Simulation summary

a free-standing (111) film of 2 cation layers cut from polar orthorhombic (Pca21) Hf0.5Zr0.5O2 (polar axis c, Hf and Zr in alternate planes, with 4 H2O taken up on each face per 45 Å² cell) was studied in HSE06 on r2SCAN+rVV10 geometries (remark: the same calculation in r2SCAN+rVV10 missed its lab check; includes the effect of the field from its faces' net charge), where its [E(slab + n H₂O) − E(bare slab) − n E(H₂O)]/n equals -0.974 eV.
a freestanding (001)-oriented HfO₂ thin film 6 cation layers thick, cut from the ferroelectric orthorhombic Pca2_1 phase (polar axis c, with 2 × (F⁻ added on the positive face and O replaced by F on the negative face) per 26 Å² cell, faces named by its polarization as cut) was studied in LDA on r2SCAN+rVV10 geometries (remark: not checked against measurements; the film left that phase as it relaxed, and what it became depends on the search; rough, as the bare film leaves this phase), where its energy change relative to the clean slab per surface charge pair added, with HF uptake and H₂O release (negative if favourable) equals -3.094 eV.
Within PBEsol on r2SCAN+rVV10 geometries, a freestanding (001)-oriented ZrO₂ thin film 6 cation layers thick, cut from the ferroelectric orthorhombic Pca2_1 phase (polar axis c, with 1 × (Cl⁻ added on the positive face and H⁺ added on the negative face) per 27 Å² cell) (remark: not checked against measurements; rough, as the bare film leaves this phase) is found to have a reaction energy ΔE per +/− charge pair deposited on the surfaces of the adsorbate-free slab, with HCl as reactant (negative if downhill) of -1.709 eV.